Calculated properties

Q: What does r2SCAN give for AgSe (space group Pbca)?
A: The G-modulus is 11 GPa and the E-modulus is 30 GPa.

Task: estimate the r2SCAN result for TiMo2C3 (space group #166).
Answer: G-modulus 203 GPa and E-modulus 505 GPa

Q: What does r2SCAN give for Li2CaBi2 (space group #164)?
A: The density is 5.68 g/cm3, the energy above the convex hull of competing phases is 208 meV/atom, the E_coh per atom is 2.50 eV atom⁻¹ and the DOS at the Fermi level is 0.50 per eV per atom.

Q: What does r2SCAN give for TiTaC2 (space group #141)?
A: The r2SCAN resistivity of a square wire of width 8 nm at 300 K is 20.5 uOhm cm.

Task: estimate the HSE06 result for gallium vanadate (space group #161).
Answer: calculated electronic band gap 4.96 eV

Task: estimate the r2SCAN+U result for MgNiP2O7 (space group #4).
Answer: max. atomic moment 1.73 μB, spontaneous magnetization 0.00 T and magnetic energy difference ΔE = E_other − EFM (lowest-energy other order) -3 meV per magnetic atom

Task: estimate the r2SCAN+rVV10 result for the (01-12) surface of Au2Zn3 (space group P-3m1) (remark: perhaps lowered by a distortion).
Answer: E_surf 1.16 J/m2

Task: estimate the r2SCANh result for CdGa18P18S (space group #1).
Answer: atomic volume 20.4 Å³ per atom

Q: What does r2SCAN give for the Pr4TmPb3Ge (100) surface (space group #36)?
A: The E_surf is 0.80 J/m2.

Q: What does r2SCAN give for Sc2TiC3 (space group #164)?
A: The total magnetic moment per atom is 0.00 μB per atom.

Task: estimate the r2SCAN result for KCaAu10 (space group #47).
Answer: phonon-limited resistivity at 300 K along the most conductive direction (r2SCAN) 7.90 uOhm cm

Task: estimate the r2SCAN result for the (12-32) surface of Rh8Zn3Si5 (space group R3).
Answer: E_surf 1.69 J/m2

Task: estimate the Boltzmann equation in r2SCAN+rVV10 result for Ca2PrAs2Br (space group P-3m1) (temperature: 300).
Answer: average κL at 300 K (BTE, r2SCAN) 2.25 W m-1 K-1, κ_lat along the lowest-conductivity axis (T = 300 K, r2SCAN+rVV10) 1.23 W m-1 K-1, r2SCAN+rVV10 anisotropy ratio (max/min) of the lattice thermal conductivity at 300 K 2.2, mean phonon Γ/ω (r2SCAN+vdW, 300 K) 1.9 % and fractional contribution of intermode tunnelling to κph at T = 300 K from the phonon Boltzmann equation in r2SCAN 4.19 %

Task: estimate the r2SCAN result for the (110) surface of LiIn2Pb (space group P4/mmm).
Answer: E_surf 0.44 J/m2

Q: What does r2SCAN give for the KSbTe2 (100) surface (space group #227)?
A: The IP is 4.43 eV.

Task: estimate the r2SCAN result for Cu5NiGa2S8 (space group #44).
Answer: bulk modulus K 72 GPa

Q: What does r2SCAN give for La2Si2As2P3H (space group #4)?
A: The ΔEf is -0.84 eV atom⁻¹.

Task: estimate the r2SCAN result for TaMo2N (space group I4/mmm) (no spin).
Answer: ΔEf -0.51 eV atom⁻¹

Task: estimate the DD-r2SCANH with spin-orbit coupling result for LaFe3IrSb12 (space group #148).
Answer: minimum direct energy gap less the fundamental gap with the dielectric-dependent hybrid DD-r²SCANH 0.25 eV

Task: estimate the r2SCAN result for Cs5Ga2 (space group P4/mmm).
Answer: ΔEf -0.07 eV atom⁻¹

Q: What does r2SCAN give for Be6Al6C3Se5S4 (space group #1)?
A: The total magnetic moment per atom is 0.00 μB per atom.

Task: estimate the linear response in r2SCAN result for B4CN2 (space group Imma).
Answer: λ 0.30

Q: What does r2SCAN+U give for NaYVWO6 (space group #4)?
A: The atomic volume is 11.6 Å³ per atom.

Task: estimate the r2SCAN result for CrCoB8 (space group #10).
Answer: G-modulus 218 GPa and E-modulus 513 GPa